Bi3SbO7 in Cmcm, orthorhombic, carriers: electrons / HSE06 without spin-orbit coupling, over all directions / electron effective mass 1.07 mₑ
GaZn2CuTe4 in I-42m, tetragonal / HSE06 with spin-orbit coupling where it matters, over all directions / electron effective mass 0.18 mₑ
Ga2Zn3Se6 in R3, rhombohedral / HSE06 with spin-orbit coupling where it matters, over all directions / electron effective mass 0.19 mₑ
yttrium gallium garnet (YGG) / r2SCAN, without spin-orbit coupling, over all directions / electron effective mass 0.35 mₑ